| crystal | space group | system | method | remark | result |
|---|---|---|---|---|---|
| ScAl3 | Pm-3m, cubic | Hf_Al | LAK + defect scattering theory | not checked against measurements | dilute-limit defect resistivity per at.% 27.5 μΩ cm per at.% |
| wurtzite ZnO | P63mc, hexagonal | Ni_Zn, in its lowest form at each charge | DD-r²SCAN | not checked against measurements | charge-state +1 relaxation volume, Fermi level pinned to the valence band edge 0.3 Å3; relaxation volume of the defect with charge +1, electron chemical potential at the CBM 2.8 Å3; linear strain dependence of the formation energy under in-plane biaxial tension on (001), defect charge +1, Fermi level pinned at the valence band edge -16 meV/%; formation energy change per unit tensile strain under [100] uniaxial stress, q = +1, EF at the valence band maximum -4 meV/% |
| a-InGaZnO (In:Ga:Zn = 1:3:2) | - | O atom (bonded to 1 In and 2 Ga; 2.89 Å from the defect) at interstitial H (charge -1; as H on metal; nearest metals Ga at 1.5 Å, Zn at 2.6 Å, Ga at 3.0 Å, Ga at 3.0 Å and Ga at 3.1 Å) | DFT (r2SCAN) | such values missed their lab check; a learned potential made the glass; usually not the lowest form at this charge | C_Q(¹⁷O) 4.82 MHz; quadrupole asymmetry parameter η 0.72 |
| Si-substituted wurtzite Al0.75Sc0.25N (cation-site fraction 6.25%) with compensating cation vacancies (cation-site fraction 2.08%) | - | (0001) film at -2% biaxial strain, one quasi-random Al32Sc12Si3N48 cell | DFT (r2SCAN) | not checked against measurements | clamped static relative permittivity perpendicular to the c axis 9.10; ε33^S (static) 11.50 |
| interstitial H in amorphous In-Zn oxide (In:Zn = 1:1) | - | mean over sites, Fermi level at the conduction band minimum, against ½H2 | HSE06 (relaxed in HSE06) | a learned potential made the glass; not checked against measurements | formation energy of the defect in the +1 charge state -1.03 eV |
| CH3CH2CH2 adsorbed on Si-terminated TaSi2(10-12) | - | - | rev-vdW-DF2 | - | shortest C–Si bond length between adsorbate and surface 1.93 Å; shortest C–Ta bond length between adsorbate and surface 2.69 Å; shortest H–Ta bond length between adsorbate and surface 2.12 Å; C-H bond length of the adsorbed species 1.15 Å; longest C–C bond in the adsorbed species 1.54 Å |
| polar orthorhombic (Pca21) ZrO2 with Gd on 6.25% of the cation sites and compensating vacancies on 1.56% of the O sites | - | (001) film at +3% biaxial strain, one quasi-random Zr30Gd2O63 cell, single domain, axis 1 the long one and 3 along the polarization as counted from fluorite | r²SCAN+rVV10 | not checked against measurements | stiffness coefficient C44 70 GPa; stiffness coefficient C55 45 GPa; stiffness coefficient C66 76 GPa |
| amorphous In-Ga oxide (In:Ga = 1:1) | - | In atom (bonded to 6 O at 2.10 to 2.40 Å), defect-free, quenched sample 4 | r²SCAN with semicore states | such values missed their lab check, which had only other elements; a learned potential made the glass | indium-115 quadrupolar coupling C_Q 163 MHz |
| GaAs | F-43m, cubic | S_As at the ISF on the (111) plane, charge +1 | r²SCAN (VASP) | - | Bader charge of S at the site nearest the fault plane -0.9 e; closest sulfur–gallium contact at the position nearest the plane of the fault 2.490 Å; off-site shift Δr(S) at the site closest to the fault 0.00 Å; Bader charge of S far from the fault -0.9 e; distance from S to its nearest Ga neighbor in the bulk-like region far from the fault 2.490 Å; off-center displacement of S far from the fault 0.00 Å |
| cubic AlAs | - | S_As, charge +1, no free-carrier scattering, 1e20 defects/cm³ | r²SCAN + T-matrix and Boltzmann transport | this method missed its lab check on dopants that give free carriers; the defect's scattering is probably a little low | lattice thermal conductivity at 300 K with a boundary scattering length of 20 nm 7.95 W m⁻¹ K⁻¹; lattice thermal conductivity at 300 K with a boundary scattering length of 100 nm 19.3 W m⁻¹ K⁻¹; lattice thermal conductivity at 300 K with a boundary scattering length of 1000 nm 41.4 W m⁻¹ K⁻¹ |
| electron-impact cracking of TeOBr gas to TeO⁺ + Br + 2e⁻ | - | - | r²SCAN-D4//ωB97X-D3(BJ) | not checked against measurements | thermochemical onset at 0 K 11.62 eV |
| 2H-WS2 | P63/mmc, hexagonal | H_i–H_i pair, 2H polytype, at the measured lattice, charge 0, C2h symmetry, local vibrational mode: the highest of 5, mainly a stretch of H-H | DFT (r2SCAN) | - | anharmonic fundamental frequency in the independent-mode approximation 3858 cm⁻¹; first overtone ν02 (anharmonic) 7410 cm⁻¹; anharmonic fundamental frequency with both H atoms replaced by D 2791 cm⁻¹; anharmonicity-corrected H/D isotopic wavenumber ratio 1.382; relative anharmonic shift from the harmonic wavenumber -7.0 % |
| amorphous SiBCN containing 8 atomic percent hydrogen (modeled as Si28B24N54C8H10) | - | reaction B-C + NH3 → B-NH2 + H-C of one molecule with one B-C bond, at one 1.55 Å bond picked as typical, with the attacked B bonded to 2 N and 1 C, and the leaving C to 2 B and 2 Si at angles of 99°, 111° and 118° to the bond | rev-vdW-DF2 on r²SCAN+rVV10 geometries | barely checked against measurements; the glass is a bond-switching model; this glass's gap and easiest reactions may be those of defects; probably about 0.2 eV too low, to judge by coupled cluster on molecules | TS energy (relative to the isolated molecule and bare glass) 1.59 eV |
| AlEt3 adsorbed on 4H-SiC(0001), with one H on each top Si atom | - | coverage 1.02 per nm², intact | r²SCAN+rVV10 | - | closest nonbonded contact between adsorbate Al and surface H 2.58 Å |
| 180° DW on (010) in o-HfO2 (Pca21) | - | with the tetragonal pattern reversed and the polar layers in register, which is locally Pbca, strained across the polar axis by +1.5% along a and 0% along b | LDA on r²SCAN+rVV10 geometries | not checked against measurements | domain wall formation energy per unit area -30.2 mJ/m²; Em of the whole wall for one step, with O retained in its cation tetrahedron 674.0 mJ/m² |
| TiSi2 | Cmcm, orthorhombic | Ti_Si, the 4c Si site whose nearest neighbor is Si at 2.51 Å | PBEsol + dilute-defect thermodynamics | not checked against measurements | effective defect formation energy in the stoichiometric compound at low temperature 2.95 eV |